Computed values

With r2SCAN, we obtain for an O dangling bond (backed by one Si) with F in place of the O near the interface of SiO2 on Si0.75Ge0.25(001) strained to Si (at a depth of 5.4 Å in amorphous SiO$_{2}$ from interface 1) (remark: one site in one model; shallow levels aren't counted) a stable charge across the gap of Si0.75Ge0.25 of 0.00 e.